First-principles data

wurtzite aluminum arsenide was studied in HSE06+D3, where its E_form equals -0.5 eV per atom. When AlAs (F-43m) is measured, the formation enthalpy is -27.8 kcal/mol (298 K).
AsSe2 (C2, monoclinic) was studied in DFT (r2SCAN), where its E_form equals -0.1 eV per atom.
InPr3C (Pm-3m, cubic) was studied in DFT (r2SCAN), where its E_form equals -0.4 eV per atom.
OsLuTm (Pnma, orthorhombic) was studied in DFT (r2SCAN), where its E_form equals -0.4 eV per atom.
Within r²SCAN+rVV10, NiCuS2 (R3m, rhombohedral) is found to have an E_form of -0.4 eV per atom.
Within DFT (r2SCAN), ZnMg3Li (R3m, rhombohedral) is found to have an E_form of -0.1 eV per atom.
Within r²SCAN+rVV10, Zr3Ca5F22 (P21212, orthorhombic) is found to have an E_form of -4.2 eV per atom.
Within HSE06+D3, TlBiTe2 (R-3m) is found to have an E_form of -0.3 eV per atom.